c-[CH2CH2CH2CH2CH2] adsorbed on RuAl(100) with Al termination was studied in detailed balance with unit sticking on r2SCAN+rVV10//rev-vdW-DF2 (remark: the same calculation in rev-vdW-DF2 missed its lab check on binding energies), where its log10 of the desorption rate constant in s⁻¹ (200 °C) equals 11.6, its log10 of the desorption rate constant in s⁻¹ (300 °C) equals 12.2 and its log10 of the desorption rate constant in s⁻¹ (400 °C) equals 12.7.